Q: What does PET-MAD-S 1.6 (machine-learned potential) give for Li3Y2ScS3Te3 (P31m)?
A: The polycrystalline shear wave velocity is 2.235 km s⁻¹ and the elastic Debye temperature θ$_{D}$ is 251.8 K.